ωB97X-D3(BJ) gives a gas-phase oxidative-addition intermediate (reactants RhH(PF₃)₃ + H₂, product RhH₃(PF₃)₃) (S = 0, new bonds formed and old bonds not yet broken) a length of the hydrogen–hydrogen bond that breaks during the reaction of 0.86 Å, a Mayer index for the H–H bond that undergoes scission of 0.66, a Rh-H bond distance (bond that forms during the reaction) of 1.79 Å and a Mayer bond order of the new Rh–H bond made by the reaction of 0.34.